[r2SCAN+rVV10] InGeTe3 in R-3: volume per atom = 31.8 Å³ per atom
[r2SCAN meta-GGA] ThYP2 in R-3m: volume per atom = 24.1 Å³ per atom
[r2SCAN+rVV10] Pb3(CN2)S2 in C2/m: volume per atom = 21.6 Å³ per atom
[r2SCAN meta-GGA] Cd2Au4Ca in I4/mmm: volume per atom = 20.3 Å³ per atom